The reaction O-H* + MoO2Cl2 → O-MoO2Cl* + HCl at a full inhibitor layer of butanethiol (bound by BuSH + OH* → C4H9S* + H2O; 3.8 per nm²), less one molecule per cell, on (-111) facet of monoclinic HfO2 bearing 2.3 terminal and 2.3 bridging hydroxyl (OH) groups per square nanometer (cell footprint 1.31 nm²) was studied in rev-vdW-DF2//r2SCAN+rVV10 (remark: not checked against measurements; from a constrained structure, not a true saddle), where its TS energy relative to separated reactants equals -0.66 eV, its E_a from the adsorbed state equals 1.01 eV and its E_TS(inhibited) − E_TS(uninhibited), each at its best site equals 0.89 eV. Within optB88-vdW//r2SCAN+rVV10, the reaction Mo(cht)(CO)3 → C10H7MoO3* + H* (by C-H scission, on the surface's metal atoms; Mo(cht)(CO)3 = tricarbonyl(cycloheptatriene)molybdenum) at a full inhibitor layer of 3-hexyne (bound by hexyne → C6H9* + ½ H2; 2.8 per nm²), less one molecule per cell, on clean TiN(100) (cell footprint 1.78 nm²) (remark: not checked against measurements; from a constrained structure, not a true saddle; other bonds change too) is found to have a TS energy relative to separated reactants of 0.33 eV and an E_TS(inhibited) − E_TS(uninhibited), each at its best site of 0.78 eV.